Simulation summary

compound; system; theory; remark; free-to-bound emission linewidth at 0 K (electron capture in charge state +1) [eV]; emission FWHM at 0 K for hole capture in charge state 0 [eV]
zinc-blende gallium(III) arsenide; W_Ga center, overall spin moment 2 μB when the defect charge is +1, 1 μB when it is 0; DD-r²SCAN; "the spin is unsure; such values missed their lab check"; 0.09; 0.09